Compound; System; Functional; Remark; Result
gaseous ZnCl(Me-amd); name: chloro(N,N'-dimethylacetamidinato)zinc; G0W0@ωB97X-D3(BJ)//ωB97X-D3(BJ); not checked against measurements; "binding energy of occupied level 14 (counted from the highest, with levels of like energy grouped) 16.4 eV; binding energy of occupied level 15 (counted from the highest, with levels of like energy grouped) 16.8 eV; binding energy of occupied level 16 (counted from the highest, with levels of like energy grouped) 17.0 eV; binding energy of occupied level 17 (counted from the highest, with levels of like energy grouped) 17.2 eV; binding energy of occupied level 18 (counted from the highest, with levels of like energy grouped) 17.2 eV; binding energy of occupied level 19 (counted from the highest, with levels of like energy grouped) 17.7 eV"
gaseous GaF3(PMe3); name: trifluoro(trimethylphosphine)gallium; G0W0@ωB97X-D3(BJ)//ωB97X-D3(BJ); not checked against measurements; "binding energy of occupied level 14 (counted from the highest, with levels of like energy grouped) 26.3 eV; binding energy of occupied level 15 (counted from the highest, with levels of like energy grouped) 34.5 eV"
gaseous MgPhCl; name: chloro(phenyl)magnesium; G0W0@ωB97X-D3(BJ)//ωB97X-D3(BJ); not checked against measurements; "binding energy of occupied level 14 (counted from the highest, with levels of like energy grouped) 23.9 eV; binding energy of occupied level 15 (counted from the highest, with levels of like energy grouped) 26.1 eV"
gaseous InCl2(OCH2CF3); name: dichloro(2,2,2-trifluoroethoxo)indium; G0W0@ωB97X-D3(BJ)//ωB97X-D3(BJ); not checked against measurements; "binding energy of occupied level 14 (counted from the highest, with levels of like energy grouped) 17.7 eV; binding energy of occupied level 15 (counted from the highest, with levels of like energy grouped) 17.8 eV; binding energy of occupied level 16 (counted from the highest, with levels of like energy grouped) 19.6 eV; binding energy of occupied level 17 (counted from the highest, with levels of like energy grouped) 21.0 eV; binding energy of occupied level 18 (counted from the highest, with levels of like energy grouped) 22.8 eV; binding energy of occupied level 19 (counted from the highest, with levels of like energy grouped) 24.4 eV"
gaseous MgCp(tBu); name: (tert-butyl)(cyclopentadienyl)magnesium; G0W0@ωB97X-D3(BJ)//ωB97X-D3(BJ); not checked against measurements; "binding energy of occupied level 14 (counted from the highest, with levels of like energy grouped) 21.7 eV; binding energy of occupied level 15 (counted from the highest, with levels of like energy grouped) 22.5 eV; binding energy of occupied level 16 (counted from the highest, with levels of like energy grouped) 24.4 eV; binding energy of occupied level 17 (counted from the highest, with levels of like energy grouped) 27.0 eV"
gaseous SnH3(OiPr); name: trihydrido(isopropoxo)tin; G0W0@ωB97X-D3(BJ)//ωB97X-D3(BJ); not checked against measurements; "binding energy of occupied level 14 (counted from the highest, with levels of like energy grouped) 24.3 eV; binding energy of occupied level 15 (counted from the highest, with levels of like energy grouped) 29.9 eV"
gaseous EtPO3H2; name: ethylphosphonic acid; G0W0@ωB97X-D3(BJ)//ωB97X-D3(BJ); not checked against measurements; "binding energy of occupied level 14 (counted from the highest, with levels of like energy grouped) 20.2 eV; binding energy of occupied level 15 (counted from the highest, with levels of like energy grouped) 22.1 eV; binding energy of occupied level 16 (counted from the highest, with levels of like energy grouped) 25.1 eV; binding energy of occupied level 17 (counted from the highest, with levels of like energy grouped) 30.0 eV; binding energy of occupied level 18 (counted from the highest, with levels of like energy grouped) 32.4 eV; binding energy of occupied level 19 (counted from the highest, with levels of like energy grouped) 33.6 eV"
gaseous ZnEt(NCO); name: ethyl(isocyanato)zinc; G0W0@ωB97X-D3(BJ)//ωB97X-D3(BJ); not checked against measurements; "binding energy of occupied level 14 (counted from the highest, with levels of like energy grouped) 24.3 eV; binding energy of occupied level 15 (counted from the highest, with levels of like energy grouped) 28.1 eV; binding energy of occupied level 16 (counted from the highest, with levels of like energy grouped) 33.0 eV"